| formula | space group | case | theory | remark | magnetic moment [μB per atom] |
|---|---|---|---|---|---|
| tetragonal Ni5Cu | P4/mmm, tetragonal | (101) slab, film 9.6 angstroms in thickness | DFT-LDA | - | 0.5 |
| tetragonal SmCo2B2 | I4/mmm, tetragonal | (101) slab, film 6.6 angstroms in thickness | DFT (PBEsol) | - | 1.2 |
| Fe3Pt6MnNi2 | C2/m | - | HSE06 hybrid DFT | not the ground state | 1.6 |
| RhNiCu2 | I-4m2 | (100) surface, 3.6 Å film | r2SCAN meta-GGA | - | 0.4 |
| Fe2Pt5Ni3 | P4/mmm | (110) surface, 7.6 Å film | HSE06 hybrid DFT | - | 1.2 |
| orthorhombic Fe4Co | Fmmm, orthorhombic | - | HSEsol | - | 2.6 |
| FeIr2Pt | - | slab model of the (100) surface, thickness ~8 Å, Mn replacing the outermost Fe atoms | r2SCAN meta-GGA | - | 1.0 |
| Ca2Cu2CoO2S2 | I4/mmm | - | r2SCAN meta-GGA | doubtful | 0.2 |